{"formula": "CrSi₂", "sg": "P6₂22, no. 180", "case": "C40 structure, uniaxial tension along [101̄0], all other stress components relaxed", "xc": "HSE06 on r²SCAN geometries", "remark": "on a coarse k-mesh that may miss the band edges", "band gap (at r2SCAN's highest stress) [eV]": 0.78}
{"formula": "CuI", "sg": "F4̄3m, no. 216", "case": "under (111)[112̄] shear, all other stress components relaxed", "xc": "HSE06 on r²SCAN geometries", "remark": "on a coarse k-mesh that may miss the band edges", "band gap (at r2SCAN's highest stress) [eV]": 2.36}